Computed values

A Mg(C)-N(C) pair in cubic C (space group Fd-3m) (charge +1, spin 1, about C3v symmetry, nucleus: C with 4 C at 1.48 to 1.55 Å, 1.48 Å from the atom with the most spin, mean of 3 alike) was studied in DD-PBE0 on HSE06 geometries, where its A_iso(¹³C) equals -7.11 MHz, its dipolar ¹³C hyperfine coupling constant T (A∥ = a_iso + 2T) equals 1.04 MHz and its integrated spin magnetization in the atom's Voronoi volume equals 0.004 electrons. The point defect Au(Si) in 4H-SiC (4H polytype, charge +1, spin 1, on the hexagonal site of Si, about Cs symmetry, nucleus: C with 4 Si at 1.88 to 1.89 Å, 2.92 Å from the atom with the most spin) was studied in PBEsol on HSE06 geometries (remark: the ground state is unsure), where its A_iso(¹³C) equals 4.81 MHz, its dipolar ¹³C hyperfine coupling constant T (A∥ = a_iso + 2T) equals 1.81 MHz and its integrated spin magnetization in the atom's Voronoi volume equals 0.034 electrons.